Computed values

When AlSnInSc [Pmmm] is calculated with r2SCAN, the formation energy is -0.32 eV atom⁻¹.
We ran HSE06 on TiZrSnSe6 [R3] (remark: doubtful: it includes the strain energy of another functional's geometry) and found that its formation energy is -1.01 eV atom⁻¹.
When ZnZr₂ScN [P4/mmm] is calculated with r2SCAN, the formation energy is -0.99 eV atom⁻¹.
We ran HSE06+D3(BJ) on ZrTi2SSe5 [P3m1] and found that its formation energy is -1.39 eV atom⁻¹.
When Rb2Sb2STeSe2 [P1] is calculated with PBEsol, the formation energy is -0.62 eV atom⁻¹.
We ran r2SCAN on CaRbCsClI₃ [Imm2] and found that its formation energy is -2.09 eV atom⁻¹.
We ran MACE-MPA-0 (machine-learned potential) on BaRuCoAs2 [I-4m2] and found that its formation energy is -0.64 eV atom⁻¹.
We ran PBEsol on Rb2Na3LiH6 [C2] and found that its formation energy is -0.22 eV atom⁻¹.
We ran LDA on ZnGaAsS [R3m] and found that its formation energy is -0.59 eV atom⁻¹.
We ran PBEsol on BiAgF₄ [I4₁/amd] and found that its formation energy is -1.90 eV atom⁻¹.
We ran SCAN+rVV10 on ScGaInAsS₃ [Cm] and found that its formation energy is -0.93 eV atom⁻¹.
When Pt₂Ru₄WTa [C2/m] is calculated with PBEsol, the formation energy is -0.29 eV atom⁻¹.